Computed values

Neutral interstitial In in ordered Hf2In0.5Ga0.5 [P4/mcc] (24-atom cell, from the pure elements) was studied in PBEsol, where its formation energy E_f equals 3.2 eV.

Neutral Al on the Hf site in HfCoAl5 [P4/mmm] (28-atom cell, from the pure elements) was studied in PET-OMat-S (machine-learned potential), where its formation energy E_f equals 2.1 eV.

A neutral vacant Pd site (site 2 of 4) in Pd7In3 [C2/m] (30-atom cell, Pd-rich) was studied in MS1 (remark: doubtful: it includes the strain energy of another functional's geometry), where its formation energy E_f equals 1.1 eV.

Within HSE06, neutral Co on the Pt site in CoPtGe2 [P21/m] (32-atom cell, from the pure elements) (remark: doubtful: it includes the strain energy of another functional's geometry) is found to have a formation energy E_f of 1.8 eV.

Within HSE06, a neutral vacant Hf site (site 2 of 2) in Hf4InTe8 [R-3m] (26-atom cell, from the pure elements) (remark: doubtful: it includes the strain energy of another functional's geometry) is found to have a formation energy E_f of 4.4 eV.

A neutral vacant S site (3-fold site) in Na2NbVS4 [P-6m2] (32-atom cell, from the pure elements) was studied in PBEsol (remark: doubtful: a label or description may not fit the structure that was computed), where its formation energy E_f equals 3.8 eV.

A neutral vacant P site (site 3 of 7) in In4Ga2AlP7 [R3m] (42-atom cell, from the pure elements) was studied in PBEsol (remark: doubtful), where its formation energy E_f equals 2.3 eV.

A neutral Sn vacancy (3-fold site) in PbCdSn2S4 [Pm] (32-atom cell, from the pure elements) was studied in HSE06 (remark: doubtful: it includes the strain energy of another functional's geometry), where its formation energy E_f equals 0.6 eV.

A neutral Ar interstitial in LaRhGa6 [P4/mmm] (32-atom cell, from the pure elements) was studied in HSE06 (remark: doubtful: it includes the strain energy of another functional's geometry), where its formation energy E_f equals 6.2 eV.

A neutral vacant Rh site (site 1 of 5) in Rh14CuAl [P4/mmm] (32-atom cell, from the pure elements) was studied in N12 (remark: doubtful: it includes the strain energy of another functional's geometry), where its formation energy E_f equals 2.1 eV.

Within r2SCAN, a neutral vacant Te site (site 4 of 5) in ordered Hg0.875Zn0.125Te [Amm2] (32-atom cell, from the pure elements) is found to have a formation energy E_f of 1.4 eV.

Within PET-OMAD-S (machine-learned potential), a neutral B interstitial in Ti3Ir [Fm-3m] (32-atom cell, Ir-rich) is found to have a formation energy E_f of 0.5 eV.

Within PET-OMat-S (machine-learned potential), neutral Bi on the Tl site (site 1 of 2) in LaTl2BiSe4 [P2/m] (32-atom cell, from the pure elements) is found to have a formation energy E_f of 1.5 eV.

A neutral Zn vacancy (site 1 of 3) in Sr4PdZn3 [Pmm2] (32-atom cell, from the pure elements) was studied in r2SCAN+SOC (remark: doubtful: it includes the strain energy of another functional's geometry), where its formation energy E_f equals 0.8 eV.

A neutral Os vacancy in VOs [Pm-3m] (32-atom cell, Os-rich) was studied in r2SCAN, where its formation energy E_f equals 0.9 eV.

Within MS1, a neutral H interstitial in La2Pd3Ga4Sn [P-4m2] (30-atom cell, from the pure elements) (remark: doubtful: it includes the strain energy of another functional's geometry) is found to have a formation energy E_f of -0.1 eV.

Within r2SCAN, neutral P on the In site in ordered In0.25Ga0.75P0.5Sb0.5 [P-4m2] (32-atom cell, from the pure elements) is found to have a formation energy E_f of 2.8 eV.

Within HSE06, the neutral B interstitial in TaWSi4 [C2/m] (36-atom cell, from the pure elements) (remark: doubtful: it includes the strain energy of another functional's geometry) is found to have a formation energy E_f of 0.6 eV.

A neutral vacant N site (site 1 of 5) in Hf8CN7 [P2/m] (32-atom cell, from the pure elements) was studied in PBEsol, where its formation energy E_f equals 3.3 eV.

A neutral H interstitial in CsH4AlO2F4 [C2/c] (24-atom cell, from the pure elements) was studied in LDA (remark: doubtful: it includes the strain energy of another functional's geometry), where its formation energy E_f equals 2.6 eV.

Within PBEsol, neutral Ti on the Al site (site 2 of 2) in Al4TiGeO10 [Amm2] (48-atom cell, from the pure elements) is found to have a formation energy E_f of 0.7 eV.

A neutral Sb vacancy in BaIn2Sb [P4mm] (32-atom cell, from the pure elements) was studied in BEEF-vdW (remark: doubtful: it includes the strain energy of another functional's geometry), where its formation energy E_f equals 1.6 eV.

Within TM, a neutral F vacancy in NaAlPO4F [C2/c] (48-atom cell, from the pure elements) (remark: doubtful: it includes the strain energy of another functional's geometry) is found to have a formation energy E_f of 6.9 eV.

Neutral Ni on the Pt site in FePtPd3Ni3 [P-4m2] (32-atom cell, from the pure elements) was studied in PBEsol, where its formation energy E_f equals 0.3 eV.